amorphous SiO<sub>2</sub> surface with an OH density of 4.1 nm⁻², reaction O-H* + (O)2MoCl3* → (O)3MoCl2* + HCl (later ligand exchange; following O-H* + MoCl5 → O-MoCl4* + HCl and then O-H* + O-MoCl4* → (O)2MoCl3* + HCl; the grafted Mo is bonded to two O of the surface), lateral cell area of 1.45 nm² by HSE06-D3(BJ)//r²SCAN+rVV10 with a CCSD(T) cluster correction (remark: not checked against measurements; one patch of a glass that a learned potential made) -> reaction energy ΔE<sub>r</sub> to the isolated products 0.95 eV, ΔE<sub>rxn</sub> (adsorbed products, before desorption) 0.87 eV, desorption energy of the gaseous product 0.08 eV
amorphous-phase InGaZnO<sub>4</sub>, O atom (bonded to 2 In, 1 Ga and 1 Zn at 1.95 to 2.27 Å), quenched, defect-free, sample ID 6 by r2SCAN (remark: such values missed their lab check; a learned potential made the glass) -> ¹⁷O quadrupolar coupling constant C_Q 1.52 MHz, electric field gradient asymmetry parameter 0.50
O substituting for one Ru atom in the first layer of the Ru(10-10) surface, O moves off-site on relaxation by BEEF-vdW on rescaled rev-vdW-DF2 geometries (remark: the same calculation in rev-vdW-DF2 missed its lab check on pure metals; metastable, as the impurity lies lower away from the site) -> formation energy of substitutional O on the Ru site relative to H<sub>2</sub>O(g) − H<sub>2</sub>(g) and Ru(s) 0.77 eV, seg. energy (ref. like site at depth 4.6 Å, negative favors this site) -3.03 eV
amorphous HfO<sub>2</sub> surface with an OH density of 6.7 nm⁻², reaction O-[C6H11]* + Ru(EtCp)2 → O-Ru(EtCp)* + [C6H11]EtCp (Ru(EtCp)2 = bis(ethylcyclopentadienyl)ruthenium) at a full inhibitor layer of 3-hexyne (bound by hexyne + H* → C6H11*; 2.5 per nm²), less one molecule per cell,, slab cell with a surface area of 1.19 nm² by ωB97M-V//r²SCAN+rVV10 (remark: not checked against measurements; one patch of a glass that a learned potential made) -> energy of the transition state with respect to the separated reactants 2.75 eV, reaction energy before product desorption, relative to the separated reactants 1.67 eV, reaction energy between isolated reactants and isolated products 2.89 eV
bare (0001) face of alpha-phase Al<sub>2</sub>O<sub>3</sub>, etch step (*Cl)2(*O)3AlCl → the surface without it + AlCl3(g) (AlCl3 leaving; once the site has reacted with 3 HCl), A = 1.37 nm² per surface cell by HSE06-D3(BJ)//r²SCAN+rVV10 (remark: not checked against measurements; the products lie above the transition state; the saddle covers only part of the step) -> ΔE‡ 2.48 eV, effective activation energy E<sub>a</sub>,eff (largest uphill climb from any state to a later one, desorption included) 6.13 eV
Mo [Im-3m], randomly placed interstitial H atoms, 12.0 per 100 lattice sites by LDA on PBEsol geometries -> N(E<sub>F</sub>) 0.70 states/(eV atom)
Cl-terminated Si(111), reaction P(SiH3)3(g) + Cl* → P(SiH3)2* + SiH3Cl(g) (exchange with a surface group; the two bonds swap partners) at a surface Si atom, lateral cell size 1.15 nm² by r²SCAN+rVV10 (remark: its k-points omit Γ, so the gap may be too wide) -> energy of the slab's highest occupied state with respect to vacuum prior to reaction -6.01 eV, slab LUMO energy relative to vacuum before the reaction step -4.82 eV, vacuum-aligned highest occupied eigenvalue of the slab in the final state without any gas-phase product -5.74 eV
second transition state in the aqueous oxidation of the Si-Si bond of Si(AsH2)(SiH3)(OH)-SiH3 (a cluster model of silicon with arsenic) by peracetic acid, 3 further explicit waters, etchant at 1 mol/L, multistep oxidation; at this point: Si-O forms, Si-Si breaks and O-O breaks by B3LYP-D4/C-PCM -> Si–Si(leaving group) distance 2.414 Å, imaginary frequency magnitude 418 cm⁻¹